{"compound": "O vacancy with 2 added F atoms near the amorphous Al2O3/amorphous InGaZnO4 interface", "system": "a-Al2O3 side of interface 2, d = 1.4 Å", "method": "HISS", "remark": "one site in one model; a nearby site is lower; a lower state of another sort isn't counted; a lower structure may be missing; not checked against measurements", "total binding energy with respect to 2 isolated F atoms (positive = stable), Fermi level at the a-InGaZnO4 valence band edge [eV]": 3.35, "binding energy against dissociation into 2 free F atoms (positive = bound), at E_F = E_V + E_g/2 of amorphous InGaZnO4 [eV]": 6.91, "E_b relative to 2 free F atoms (positive if bound), E_F at the CBM of a-InGaZnO4 [eV]": 10.46}
{"compound": "O vacancy with 2 added F atoms near the amorphous HfO2/amorphous InGa3Zn2O8 interface", "system": "a-HfO2 side of interface 1, d = 1.0 Å", "method": "HSE", "remark": "one site in one model; includes a wider rearrangement of the stack; a lower structure may be missing; not checked against measurements", "E_B (positive = exothermic binding) from 2 atomic F, same charge +2 on both sides of the reaction [eV]": 5.84, "total binding energy with respect to 2 isolated F atoms (positive = stable), Fermi level at the a-InGa3Zn2O8 valence band edge [eV]": 5.84, "binding energy against dissociation into 2 free F atoms (positive = bound), at E_F = E_V + E_g/2 of amorphous InGa3Zn2O8 [eV]": 6.63, "E_b relative to 2 free F atoms (positive if bound), E_F at the CBM of a-InGa3Zn2O8 [eV]": 9.49}